First-principles data

We ran r2SCAN+rVV10 on the reaction O-[C3H9Si]* + InCp → O-In* + [C3H9Si]C5H5 (InCp = (cyclopentadienyl)indium) at a full inhibitor layer of (dimethylamino)trimethylsilane (bound by SiMe3(NMe2) + H* → SiC3H9* + C2H7N; 2.5 per nm²) on amorphous HfO2 with 6.7 OH per nm² (1.19 nm² cell) (remark: not checked against measurements; one patch of a glass that a learned potential made) and found that its reaction energy before product desorption, relative to the separated reactants is 0.44 eV and its reaction energy to the fully separated products, referenced to the separated reactants is 0.73 eV.